Calculated properties

Calculations on a magnesium-on-gallium substitution (site 2 of 7) in ordered Ga0.875Al0.125N (#156) (Mg doping level: 14.3%) with rMGGAC yield a calculated maximum bandgap in the neighbourhood of the Fermi energy of 1.934 eV and a calculated HOMO-LUMO energy gap ΔE_HL of 0.000 eV.
Calculations on a gallium-on-aluminum substitution (site 6 of 6) in Al6N2P3As (#8) (on 1 of 18 sublattice sites) with RS-DDH yield a calculated maximum bandgap in the neighbourhood of the Fermi energy of 1.375 eV and a calculated HOMO-LUMO energy gap ΔE_HL of 1.375 eV.
With HSE06, we obtain for ordered GeS0.5Te0.5 (#9) a calculated maximum bandgap in the neighbourhood of the Fermi energy of 0.669 eV and a calculated HOMO-LUMO energy gap ΔE_HL of 0.669 eV.
Calculations on LuSeO3F (#11) with HISS yield a calculated maximum bandgap in the neighbourhood of the Fermi energy of 6.284 eV and a calculated HOMO-LUMO energy gap ΔE_HL of 6.284 eV.